Within rev-vdW-DF2, SiI3CH3* dissociation into CH3* + SiI3* on the silicon-terminated (210) surface of TiSi (b < c < a setting) (remark: this method missed its lab check; an adsorbate has partly split; only an estimate, as no saddle converged; further bonds break past the saddle) is found to have a reaction barrier measured from the adsorbed reactant of 1.26 eV.
Within LAK, D024 Pt3Ti (DFT-r2SCAN optimised crystal structure) is found to have an average carrier speed at the Fermi level of 3.65 ×10⁵ m/s.
the reaction SiH2CH3* → CH3* + SiH2* on Si-terminated C54-TiSi2(111) was studied in rev-vdW-DF2 (remark: not checked against measurements), where its reaction energy relative to isolated adsorbed species, without coadsorbate interactions equals 0.24 eV.
Within RPBE//r2SCAN+rVV10, the removal of one surface atom as HfF4(g) on initially bare monoclinic HfO2(-111), after adsorbing 10.7 HF per nm² (1.31 nm² cell) (remark: not checked against measurements; a rebuilt layer, which a real surface needn't reach; an upper bound) is found to have a removal energy of the most easily removed site found, with surface species providing any ligands of 1.54 eV.